{"formula": "gaseous GeCl2Br", "case": "name: bromodichlorogermyl radical", "xc": "binary-encounter-Bethe (BEB) theory on Hartree-Fock orbitals with an ωB97M-V threshold", "remark": "not checked against measurements", "ionization rate constant Kiz for Maxwellian electrons at Te = 2 eV [m³/s]": 2.7e-16, "ionization rate constant Kiz for Maxwellian electrons at Te = 3 eV [m³/s]": 2.5e-15, "ionization rate constant Kiz for Maxwellian electrons at Te = 5 eV [m³/s]": 1.7e-14, "ionization rate constant Kiz for Maxwellian electrons at Te = 10 eV [m³/s]": 9.2e-14}
{"formula": "C15 ScIr₂", "case": "relaxed using the r2SCAN functional", "xc": "r2SCAN + SOC", "remark": "the lattice has imaginary phonons at 295 K in one or more functionals", "product of bulk resistivity and electron mean free path, ρ₀λ, for constant mean free path [×10⁻¹⁶ Ω m²]": 26.0}
{"formula": "gaseous SiEtCl", "case": "name: chloro(ethyl)silicon", "xc": "PBE0-D3(BJ)//ωB97X-D3(BJ)", "remark": "not checked against measurements", "VIE [eV]": 8.60, "IP_ad [eV]": 8.19, "EA (vertical) [eV]": 0.80, "VDE (anion) [eV]": 1.17}
{"formula": "amorphous In-Ga-Zn-O (In:Ga:Zn = 2:1:1)", "case": "Ga atom (bonded to 4 O; 3.42 Å from the defect) at interstitial H (charge -1; as a hydroxyl; nearest metals In at 2.5 Å, Zn at 2.5 Å, In at 2.6 Å, In at 2.6 Å and Zn at 2.7 Å)", "xc": "LAK on r2SCAN geometries", "remark": "such values missed their lab check; a learned potential made the glass; metals trap two of the electrons, and in HSE06 such forms are almost never as stable as charge +1; the sign means little, as η is near 1", "⁷¹Ga quadrupolar coupling constant C_Q [MHz]": 15.0}